r2SCAN+rVV10 predicts that In(OH)F2 in Cc has a ρ of 5.09 g/cm3, a decomposition energy (negative if stable) of -13 meV per atom and a cohesion energy of 4.11 eV atom⁻¹.
r2SCAN meta-GGA gives KBeAsO4 in P63 a net spin moment of 0.00 μB/atom.
HSE06 hybrid DFT gives Na2GeVO5 in P4/nmm a theoretical band-gap energy of 3.79 eV.
r2SCAN meta-GGA gives intermetallic Ba5AuGa5 in No. 187 a volume of 30.5 A^3/atom.